DFT results

Task: estimate the PBE result for CuAu-ordered CuInSe2.
Answer: lowest ω_opt(Γ) (< 0 if imaginary) 51.73 cm-1